Computed values

formula, symmetry, functional, remark, result
barium tantalum niobium oxide (Ba5Ta3NbO15), "P3m1, #156", DFT (r2SCAN), -, direction-averaged hole mass mh (harmonic mean) 1.540 m_0; Ba5Ta4O15–Ba5Nb4O15 mixing energy (P-3m1 endmembers as reference) -4.513 meV atom⁻¹
Ag2Zn2AlGaSe6, "P1, #1", BEEF-vdW, doubtful: the gap is so narrow that the bands may be inverted, direction-averaged hole mass mh (harmonic mean) 0.944 m_0
BaPbO2, Pmc21, vdW-DF-C09, doubtful, direction-averaged hole mass mh (harmonic mean) 0.497 m_0
lithium thorium bromide (Li2ThBr6), "P-31m, #162", LDA (VWN), doubtful, direction-averaged hole mass mh (harmonic mean) 1.248 m_0